Calculations on niobium at the indium position in InP (total magnetic moment 0 μB for q = +2 and 1 μB for q = +1) with DD-r2SCAN (remark: such values missed their lab check) yield a vertical emission energy for radiative electron capture at charge state +2 of 1.03 eV, a vertical defect-to-conduction-band transition energy, initial charge +1 of 1.34 eV, a vertical emission energy for radiative hole capture at charge state +1 of 0.14 eV and an E_opt (vertical), hole photoionization to the valence band from charge +2 of 0.45 eV.

Calculations on the TiF4 + PH3 → Ti(PH2)F3 + HF TS (protolysis, gas phase) (singlet PES) with ωB97X-D3(BJ) yield a forming H–F bond length of 1.15 Å and a Mayer bond order of the forming H-F bond of 0.44.

Calculations on Mn on Ge's site in rutile GeO2 (P42/mnm) (charge -1, spin 2, about D2h symmetry) with PBEsol on HSE06 geometries yield a summed spin population Σρ(Ge) of 0.18 electrons, a summed spin population Σρ(Mn) of 3.39 electrons and a summed spin population Σρ(O) of 0.43 electrons.

Calculations on the complex formed by lanthanum at the aluminum position and hafnium at the aluminum position in alpha-Al2O3 (in the q = +1 charge state) with r2SCAN (remark: such values missed their lab check, which had only other elements) yield an initial-state Al 2p core-level shift (CLS) in binding energy vs. pristine bulk, mean over 2 atoms 3.1 Å from the defect centre of 0.41 eV.

Calculations on O_As near the Al2O3/As-terminated In0.5Ga0.5As(001) interface (4.4 Å into the In0.5Ga0.5As from interface 1, the upper As-terminated (001) face of In0.5Ga0.5As against Al2O3, at a site bonded to 2 Ga + 2 In, Fermi level at the VBM of In0.5Ga0.5As, against O2 molecules and grey As) with HSE06 (remark: one site in one model; includes a wider rearrangement of the stack; not checked against measurements) yield a ΔHf (q = -1) of 0.22 eV.

Calculations on initially bare NiSi(010), in the setting Pnma, whose b is the shortest axis, after adsorbing 28.3 O per nm² (1.13 nm² cell) with r2SCAN+rVV10 (remark: a rebuilt layer, which a real surface needn't reach; r2SCAN+rVV10's magnetism here may be an artefact; the starting surface has a lower form) yield a mean net atomic charge (Bader) before modification, surface Si that gains 4 added O neighbours of 0.28 e and a Q_Bader (mean, after modification) of surface Si bonded to 4 added O of 3.35 e.

Calculations on the etch step (*Si)GeCl3 + *Si-Cl → *Si-*Si + GeCl4(g), where the two that stay were already bonded before the step (GeCl4 leaving, with a neighbour's Cl; once the site has reacted with 2 HCl) on Si0.5Ge0.5(100)-(2×1), with one Cl on each dimer atom (at the Ge that starts bonded to Cl at 2.15, Cl at 2.16, Cl at 2.16 and Si at 2.45 Å, whose 2.45 Å bond breaks, 1.22 nm² cell) with r2SCAN+rVV10 (remark: includes the strain of a crowded layer; may include the relief of strain in an etched pit; one random arrangement of the alloy) yield a ΔZPE of reaction to the separated products of -0.05 eV.

Calculations on a Ga atom (bonded to 5 O at 1.84 to 2.00 Å) in amorphous 1:2:1 indium-gallium-zinc oxide (undefected host, quenched structure no. 8) with HSE06 on r2SCAN geometries (remark: such values missed their lab check; a learned potential made the glass) yield a C_Q(⁷¹Ga) of -8.9 MHz.

Calculations on a Zn atom (bonded to 4 O; 2.45 Å from the defect) at interstitial H (charge +1; as a hydroxyl; nearest metals Zn at 2.3 Å, Zn at 2.4 Å, Zn at 2.5 Å, In at 2.6 Å and Zn at 2.7 Å) in In-Zn-O in the amorphous phase (In:Zn at. ratio 1:2) with LAK on r2SCAN geometries (remark: such values missed their lab check; a learned potential made the glass; includes a lasting rearrangement of the glass) yield a nuclear quadrupole coupling constant C_Q of ⁶⁷Zn of 14.5 MHz.

With r2SCAN, we obtain for the complex formed by nitrogen at the oxygen position and magnesium at the zinc position in monoclinic InGaZnO4 (#10) (cation-ordered model, O sublattice site surrounded by 2 Ga + 2 Zn at 2.03 Å on average, spin moment 1 μB at charge +2 and 0 μB at charge +1, higher-energy local minimum at charge +2) (remark: one charge is never the lowest (negative U); the pair isn't bound at some charges) a mass-weighted lattice relaxation ΔQ between the +2 and +1 charge states of 2.68 amu^½ Å and a largest shift in atomic position between the relaxed +2 and +1 charge states of 0.19 Å.

Calculations on the reaction SnH3* → SnH2* + H* (decomposition of an adsorbed fragment; the group's H moves to a surface Ge atom that is bonded to its site, and its Sn atom bonds to a surface Ge atom that is bonded to its site) at neighbouring atoms of two dimers in one row (Ge-SnH3 and Ge-H) on (001)-(2×1) surface of Ge, clean away from the reaction site (lateral cell area of 2.56 nm²) with transition-state theory on RPBE//r2SCAN+rVV10 (remark: r2SCAN+rVV10 missed its lab check on barriers; a state with two lone dangling bonds may have a lower, spin-polarized form; this method's largest rise lies between other states) yield a log₁₀ of the first-order rate constant for barrier crossing at 300 °C, in s⁻¹ of 10.3, a log₁₀ of the first-order rate constant for barrier crossing at 400 °C, in s⁻¹ of 10.6 and a log₁₀ of the first-order rate constant for barrier crossing at 500 °C, in s⁻¹ of 10.8.

With r2SCAN molecular dynamics, we obtain for the recoil ejection of SiH from the surface of (0001) surface of β-Si3N4 bearing 6.0 Si-H and 6.0 NH per nm² (19.9 eV recoil of SiH as a whole along the outward surface normal, 3 Si-N bonds to the surface, Si 1.16 Å below the highest atom, 1.50 nm² cell, 0 K, single trajectory, departing fragment = kicked atoms plus any ligands still attached, minus any atoms that broke away) (remark: may be off, as the trajectory didn't conserve energy well) a vertical rise of the escaping fragment at 225.44 fs of 3.51 Å, a vertical rise of the escaping fragment at 270.78 fs of 4.00 Å and a vertical rise of the escaping fragment at 409.26 fs of 4.50 Å.

Calculations on an O atom (bonded to 1 In and 3 Ga at 1.88 to 2.45 Å) in amorphous 1:4:1 indium-gallium-zinc oxide (undefected host, quenched structure no. 7) with r2SCAN (remark: such values missed their lab check; a learned potential made the glass) yield a ¹⁷O quadrupolar coupling constant C_Q of -3.33 MHz and a quadrupolar asymmetry of 0.86.

Calculations on Si3H8* → SiH3SiHSiH3* + H* over Si-terminated Mo3Si(110) in the presence of 3.7 PF3 per nm² (lateral cell area: 1.35 nm²) with harmonic transition-state theory on rev-vdW-DF2 (remark: this method missed its lab check on clean surfaces' barriers; the barrier may be too high, as the path starts above the reactants' lowest state; the layer rearranges into a higher form than its reference, and a lower one may exist) yield a log10 of the reactive uptake coefficient at 300 °C, excluding site blocking by the layer of -1.6.

With r2SCAN+rVV10, we obtain for an α-In2Se3-type monolayer of Al2SSe2 (S-Al-Se-Al-Se from the bottom) (the polar form is the one with its fourfold metal below, in a form with sixfold metals and the middle anion off-centre, on the polar form's lattice) (remark: not checked against measurements) a total energy referenced to the polar state of 112.41 meV per 5-atom cell.

Calculations on an O atom (bonded to 3 In; 3.72 Å from the defect) at interstitial H (charge -1; as H on metal; nearest metals In at 1.8 Å, Ga at 2.5 Å, Zn at 2.7 Å, In at 3.0 Å and Ga at 3.1 Å) in amorphous 3:2:1 indium-gallium-zinc oxide with r2SCAN (remark: not checked against measurements; a learned potential made the glass; usually not the lowest form at this charge; without the cell's charged background, about 0.2 eV higher per unit of positive charge; with the core hole its sign may differ) yield an initial-state contribution to the O 1s binding energy shift from the average over O atoms in the defect-free film of -0.58 eV and an initial-state contribution to the O 1s binding energy shift, referenced to the same atom with no defect present of -0.07 eV.

Calculations on a Ga atom (bonded to 5 O at 1.87 to 2.06 Å) in amorphous 1:1:2 indium-gallium-zinc oxide (undefected host, quenched structure no. 8) with HSE06 on r2SCAN geometries (remark: such values missed their lab check; a learned potential made the glass) yield a C_Q(⁷¹Ga) of -5.1 MHz.

Calculations on an H atom (of a hydroxyl; nearest O at 0.993 and 1.68 Å; its O has Zn at 1.96 Å (which has 4 O), In at 2.03 Å (4 O)) at interstitial H (charge +1; as a hydroxyl; nearest metals Zn at 2.5 Å, Ga at 2.7 Å, In at 2.8 Å, Zn at 3.0 Å and Zn at 3.1 Å) in amorphous 1:3:6 indium-gallium-zinc oxide with LAK on r2SCAN geometries (remark: such values missed their lab check, which had only other elements; a learned potential made the glass) yield a quadrupolar coupling C_Q(²H) of 0.208 MHz and a quadrupolar asymmetry of 0.12.

Calculations on the complex formed by niobium at the zirconium position and chlorine at the oxygen position in monoclinic ZrO2 (charge 0, spin 1, on the O site with 3 Zr at a mean 2.09 Å, about C1 symmetry, nucleus: O with 2 Zr at 2.04 to 2.08 Å and 1 Nb at 2.16 Å, 2.16 Å from the atom with the most spin) with HSE06 yield an isotropic hyperfine interaction with the oxygen-17 nucleus of 2.44 MHz, a ¹⁷O dipolar hyperfine coupling T (A∥ = a_iso + 2T) of -1.40 MHz, a CQ(¹⁷O) of -1.91 MHz, a η_EFG of 0.59, a Voronoi spin population of the atom of 0.057 electrons and a spin-up minus spin-down s occupation in the atom's PAW sphere of -0.001 electrons.

Calculations on the Ir(C2H4)2(acac) adsorbate on Ir(211) in the presence of 7.7 pre-adsorbed NH per nm² (1.82 nm² cell, acac: acetylacetonate) with rev-vdW-DF2 yield a length of the longest Ir-C bond within the adsorbed species of 2.13 Å, a largest C-C bond length inside the adsorbate of 1.51 Å, a length of the longest Ir-O bond within the adsorbed species of 2.30 Å and a length of the longest C-O bond within the adsorbed species of 1.29 Å.

Calculations on the reaction Al(CH3CH(CH2)CH3)3* → Al(CH3CH(CH2)CH3)2* + CH3CH(CH2)CH3* on Al/Ni-terminated NiAl(110) precovered with 2.4 Me-amd per nm² (1.64 nm² cell, Me-amd: N,N'-dimethylacetamidinate) with rev-vdW-DF2 (remark: this method missed its lab check on clean surfaces' barriers; the layer rearranges into a higher form than its reference, and a lower one may exist; it binds differently on the clean surface) yield a TS energy shift, covered minus clean surface, gas-referenced of 1.17 eV.

With PBEsol, we obtain for the band of the O-H stretch of weakly hydrogen-bonded OH bonded to Si (the higher in wavenumber of 2 such; one mode per cell) at the reacting site after the step O-Hf(C5H5)(OH)2* + H2O → O-Hf(OH)3* + CpH (earlier: HfCp(NMe2)3 binds at O-H and loses NMe2 as HNMe2, then H2O replaces the grafted group's NMe2 with OH, releasing HNMe2 (twice)) on (101) surface of α-cristobalite SiO2 with 4.9 Q³ silanols/nm² (A_cell = 1.6 nm²) (remark: the product may have lower forms) an average length of the bonds undergoing the stretching vibration of 0.978 Å.

With DD-PBE0 on HSE06 geometries, we obtain for the complex formed by magnesium at the boron position and carbon at the boron position in h-BN (at the measured lattice, charge -1, spin 1/2, about C1 symmetry, nucleus: N with 1 C at 1.43 Å and 2 B at 1.44 to 1.51 Å, 1.43 Å from the atom with the most spin) (remark: this charge is never the stable one) a ¹⁴N isotropic hyperfine coupling constant of -5.95 MHz, an axial part b of the ¹⁴N hyperfine interaction (A∥ = a_iso + 2b) of 0.38 MHz, a ¹⁴N quadrupole coupling constant e²qQ/h of 2.33 MHz and a Voronoi spin population of the atom of 0.011 electrons.

With r2SCAN+rVV10, we obtain for a single In atom adsorbed on Rh(110) (remark: this method missed its lab check on metal adatoms; the slab's magnetism may be an artefact) a ΔE_ads from the free atom (negative = exothermic) of -4.286 eV.